The (010) surface of ScAlO3 (space group P21/m) (11.3 Å film) was studied in MACE-MPA-0 (machine-learned potential), where its E_surf equals 1.46 J m-2.

The (100) surface of VCo5 (space group Cmmm) (8.7 Å film) was studied in MEAM (force field), where its E_surf equals 2.34 J m-2.

The (100) surface of YSc2N3 (space group P21/m) (5.6 Å film) was studied in PBEsol, where its E_surf equals 2.88 J m-2.

The (1 0 0) surface of monoclinic Ga₃PAs₂ (space group C2) (t_film = 5.9 Å) was studied in PBEsol, where its E_surf equals 0.81 J m-2.

The (11-20) surface of trigonal PdAuSnBi (space group P3m1) (t_film = 6.4 Å) was studied in HSE06 (remark: doubtful: it includes the strain energy of another functional's geometry), where its E_surf equals 0.73 J m-2.

Within r2SCAN+D3(BJ)-ATM, the (11-20) surface of rhombohedral YScCS (space group R3m) (t_film = 3.6 Å) is found to have an E_surf of 1.45 J m-2.

The (1 0 0) surface of tetragonal LaRuIrP₂ (space group P4/nmm) (t_film = 4.2 Å) was studied in PBEsol, where its E_surf equals 1.61 J m-2.

Within r2SCAN, the (11-20) surface of rhombohedral palladium(II) selenide (PdSe) (space group R3m) (t_film = 5.3 Å) is found to have an E_surf of 0.51 J m-2.

Within MEAM (force field), the (1 0 0) surface of monoclinic Co₅NiAl₆ (space group P2/m) (t_film = 18.0 Å) is found to have an E_surf of 1.62 J m-2.

The (11-20) surface of rhombohedral Hf₃ZrCN₂ (space group R3m) (t_film = 4.8 Å) was studied in LDA (remark: doubtful: it includes the strain energy of another functional's geometry), where its E_surf equals 3.04 J m-2.

Within optB88-vdW, the (1 0 0) surface of tetragonal ordered ZrIn₀.₅Al₀.₅ (space group I4/mmm) (t_film = 4.3 Å) (remark: doubtful: it includes the strain energy of another functional's geometry) is found to have an E_surf of 1.51 J m-2.

The (1 0 0) surface of tetragonal BaCoAuP (space group P4/nmm) (t_film = 3.8 Å) was studied in LDA (remark: doubtful: it includes the strain energy of another functional's geometry), where its E_surf equals 1.28 J m-2.